* amorphous Al2O3 film surface with an areal OH density of 7.2/nm², reaction OH* + triazole → C2H2N3* + H2O (triazole = 1,2,4-triazole), 1.11 nm² supercell, gas pressure 10 Pa: transition-state theory on ωB97M-V//r²SCAN+rVV10 (remark: not checked against measurements; one patch of a glass that a learned potential made; other bonds change too; the slab has a lower form) k_B T² d ln k_des/dT for the gaseous product at 250 °C 0.58 eV, log10 k_des (k_des in s⁻¹) for the gaseous product at 250 °C 11.2
* dissociation of adsorbed NHN into adsorbed N2 and H on the N/Ti-terminated TiN(100) surface: harmonic transition-state theory on optB88-vdW//rev-vdW-DF2 (remark: the same calculation in rev-vdW-DF2 missed its lab check on barriers; the saddle is mainly another motion than the bond's breaking) log₁₀ of the forward rate constant k_f (s⁻¹) at 200 °C 7.8, log₁₀ of the forward rate constant k_f (s⁻¹) at 300 °C 8.8, log₁₀ of the forward rate constant k_f (s⁻¹) at 400 °C 9.5, log10 of the reverse reaction rate per site in s⁻¹ at unit coverages and 300 °C 1.7
* InGaZnO4 with an amorphous structure, Ga atom (bonded to 4 O at 1.83 to 1.94 Å), quenched sample no. 5, free of defects: DFT-r2SCAN (remark: such values missed their lab check; a learned potential made the glass) ⁷¹Ga quadrupole coupling constant (C_Q) 19.2 MHz, electric field gradient asymmetry parameter 0.50
* CH4 adsorbed on CH3-precovered Mo(110) with 5.3 CH3 per nm², A = 1.12 nm²: rev-vdW-DF2 net Bader charge of the adsorbate -0.01 e, work-function difference between the surface with and without the adsorbate -0.03 eV, highest adsorbate normal-mode frequency (harmonic approximation) 3055 cm^-1